First-principles data

| compound | symmetry | case | method | remark | result |
|---|---|---|---|---|---|
| bixbyite In2O3 | Ia-3 | interstitial N, net spin 2 μB at charge +1 and 1 μB at charge 0 | DFT-HSE06 | - | charge-state transition level (+/0) referenced to the VBM 2.21 eV; charge-state transition level (+/0) under the CBM 0.40 eV |
| bare Co(0001) surface | - | C atom (bonded to 3 H and N; one of 6 alike) of intact adsorbed SiH(NMe2)3, at a coverage of 1.19/nm² | RPBE ΔSCF on r²SCAN+rVV10 geometries | its lab check passed, but had no case like this; at best metastable, as a reacted form is lower; the hole is probably overscreened in this small cell | C 1s BE (vs. E_F, one-point calibration to experiment) 285.99 eV |
| cubic Y₂O₃ | Ia3̄ | Hᵢ defect, N↑ − N↓ equivalent to 0 μB at q = +1 and 1 μB at q = 0 | HISS | one charge is never the lowest (negative U); the host also self-traps holes; such values missed their lab check | full width at half maximum of the emission band at 0 K for hole capture at charge 0 0.58 eV |
| near-interface Ga vacancy, Si₃N₄ on the polar faces of Al₀.₂₅Ga₀.₇₅N | - | in Al₀.₂₅Ga₀.₇₅N, 3.9 Å from interface 2 (Al₀.₂₅Ga₀.₇₅N (0001̄), N face, against Si₃N₄), 4 N neighbours | TASK | one site in one model; one charge is only metastable; the defect moves or rebonds away from this site; the same calculation in HSE06 missed its lab check | thermodynamic charge transition level ε(+4/+3) referenced to the Al₀.₂₅Ga₀.₇₅N valence band maximum -0.04 eV; thermodynamic charge transition level ε(+2/+1) referenced to the Al₀.₂₅Ga₀.₇₅N valence band maximum -0.23 eV |
| antipolar o-HfO₂ (001) film (Pbca, freestanding, 4 cation layers thick) | - | hkl relative to a 10.0 Å × 5.2 Å × 5.0 Å cell, unpassivated | r²SCAN+rVV10 | not checked against measurements; it may have no barrier to the lower form; only metastable | surface energy σ (mean of both faces) 2.2 J/m^2; ΔE vs. bulk monoclinic (P21/c) 914.1 meV per cation; E − E_min (E_min: lowest energy found for this film) 90 meV per cation; absolute vacuum-level difference between the two surfaces 0.00 eV |
| the gas-phase protolysis Sc(Me-amd)Cp2 + HI → Sc(Me-amd)CpI + CpH | - | Me-amd: N,N'-dimethylacetamidinate | r²SCAN-D4//ωB97X-D3(BJ) | the same calculation in ωB97M-V missed its lab check on activation energies | Δ‡H at 298 K (singlet PES, referenced to separated reactants) 14.1 kJ mol⁻¹ |
| amorphous gallium zinc oxide with an atomic Ga:Zn ratio of 1:1 | - | 14 O atoms (those within 4 Å of the defect) at an O vacancy holding one H (charge -1; as H on metal; the missing O was bonded to 1 Ga and 3 Zn; nearest metals Zn at 1.7 Å, Zn at 1.9 Å, Ga at 2.2 Å, Zn at 2.6 Å and Ga at 3.2 Å) | DFT-r2SCAN | not checked against measurements; a learned potential made the glass; metals trap two of the electrons; without the cell's charged background, about 0.2 eV higher per unit of positive charge | mean initial-state ΔE_B(O 1s) relative to the same atoms with no defect -0.25 eV |
| the reaction HfI4* + SiH3* → HfI3* + SiH3I* on Si-terminated HfSi(210) (axes b < c < a) | - | - | harmonic transition-state theory on optB88-vdW//rev-vdW-DF2 | the same calculation in rev-vdW-DF2 missed its lab check on barriers | log10 of the forward reaction rate per site in s⁻¹ at unit coverages and 200 °C 6.4; log10 of the forward reaction rate per site in s⁻¹ at unit coverages and 300 °C 7.5; log10 of the forward reaction rate per site in s⁻¹ at unit coverages and 400 °C 8.2; log10 k_b (s⁻¹ per site, unit coverages) at 300 °C 9.8 |
| regular Si-Si bonding site near the interface of Si(001) with Si₄O₅N₂ | - | 1.0 Å into the Si from interface 1, total charge 0, reaction: Si-Si + H2S → Si-SH + H-Si | HISS + transition-state theory with a kT/h prefactor | one path at one site in one model; not checked against measurements | log10 of the forward rate constant (s⁻¹) from the ZPE-corrected barrier at 125 °C -10.1; log10 of the forward rate constant (s⁻¹) from the ZPE-corrected barrier at 400 °C -0.5; log10 k_r (s⁻¹, ZPE-corrected, T = 125 °C) -1.5; log10 k_r (s⁻¹, ZPE-corrected, T = 400 °C) 4.6 |
| H-passivated 4H-SiC(0001), one H per surface Si, after H→I exchange of 12.2 atoms per nm² | - | removal of one surface atom as SiI4(g), 0.98 nm² slab cell | RPBE//r²SCAN+rVV10 | not checked against measurements; a rebuilt layer, which a real surface needn't reach; an upper bound; on the hexagonally stacked one of this polytype's two terraces | energy required for removal at the least strongly held site found, any ligands being taken from the surface -1.45 eV |
| monoclinic Ga₂O₃ | - | (Hf_Ga + Li_Ga) complex, ground-state structure at each charge state q | DFT-HSE06 | not checked against measurements | charge-state -1 relaxation volume, Fermi level pinned to the valence band edge 10.6 Å³; ΔV_rel (q = -1, E_F = E_C) 3.2 Å³; biaxial strain coefficient of the formation energy ((001) plane, tensile strain positive) in charge state -1, Fermi energy at the valence-band maximum -148 meV/%; dE^f/dε under [100] uniaxial tension, charge state -1, E_F = E_V -40 meV/% |
| Ge (Fd-3m) with Mg on 3.12% of the Ge sites (1.4×10²¹ cm⁻³) | - | periodic array of neutral dopants, at the undoped r2SCAN lattice, no spin-orbit coupling, conduction band edge taken at L | DFT-r2SCAN | not checked against measurements | number of free holes contributed by each dopant atom 2 |
| a parallel bilayer of MgBr2 on HfSe2 in AbC BcA stacking | - | sites lettered from the bottom, anions in capitals, strained to a common lattice | rev-vdW-DF2 | not checked against measurements | potential step ΔV (upper minus lower vacuum) 79.2 mV; rigid-layer shear mode frequency 11.6 1/cm; layer-breathing phonon frequency with the layers treated as rigid 29.1 1/cm |
| clean molybdenum (110) surface | - | ordered monolayer of the carboxylic acid C7H5F9O2 (R-COOH → RCOO* + ½ H2, R = 1H,1H,2H,2H-perfluorohexyl), Γ = 3.58 molecules nm⁻², 1/cell | r²SCAN+rVV10 on rev-vdW-DF2 geometries | not checked against measurements; a carboxylate has bent over, and binds through its carbon too | ΔE_rxn per molecule (vs uncoated surface + gas, negative if favourable) -3.01 eV |
| Si-O bond breaking by F⁻(aq) in SiO₂ modeled as a Si(OSiH₃)F₂-OSiH₃ cluster | - | plus 4 explicit H2O, etchant conc. 1 M, proceeding associatively | r²SCAN-D4/SMD//B3LYP-D4 | this method missed its lab check | largest free energy barrier at 25 °C measured from the reactants or any preceding minimum 35.7 kJ mol⁻¹; log10 of the Eyring rate constant per bond (s⁻¹) at 25 °C and 1 M etchant 6.5 |
| KTaO3 | Pm-3m | (100) surface, cubic perovskite structure, 16.0 Å slab, relaxed in the 1×1 cell, cut between atomic planes 2.00 Å apart, with K and O outermost on one side and Ta and O on the other, on the side cut with K and O outermost, for the Ta atom 2.00 Å below the outermost atom | DFT-r2SCAN | may depend on the slab's thickness | atomic displacement along the outward surface normal from the bulk-truncated position 0.15 Å; lateral displacement relative to the bulk-terminated position 0.00 Å; q_Bader 2.92 e; minimum Ta-O distance 1.831 Å |